{"formula": "a-SiO2 with an OH site density of 4.1 sites/nm²", "case": "triethylaluminium adsorbed on a full inhibitor layer of (dimethylamino)trimethylsilane (bound by SiMe3(NMe2) + H* → SiC3H9* + C2H7N; 2.8 per nm²), less one molecule per cell,, 1.45 nm² periodic slab model", "xc": "HSE06-D3(BJ)//r2SCAN+rVV10", "remark": "not checked against measurements; one patch of a glass that a learned potential made; the slab has a lower form", "molecular adsorption energy (negative if bound) [eV]": -1.07}